Calculated properties

crystal	symmetry	functional	bulk modulus [GPa]
Y3PdIn2	P-3m1	DFT-PBEsol	74